First-principles data

HSEsol predicts that orthorhombic AgGaSiS4 (space group I222, No. 23) has a volume per atom of 22.7 Å^3/atom.

r2SCAN gives orthorhombic Li6PdBr8 (space group Immm, No. 71) a volume per atom of 22.5 Å^3/atom.